First-principles data

When Mn3PtH (P-4m2) is calculated with DFT (r2SCAN), the total magnetic moment per atom is 0.00 μB/atom.
When C3Sb5As (Cmm2) is calculated with r²SCAN+rVV10, the formation enthalpy is 0.65 eV per atom.
When CrVTiC (P4/nmm) is calculated with DFT (r2SCAN), the shear modulus G is 112 GPa and the Young's modulus E is 277 GPa.
When K3MnGa2O6(OH)4 (C2) is calculated with DFT (r2SCAN), the mean atomic volume is 13.9 Å3/atom.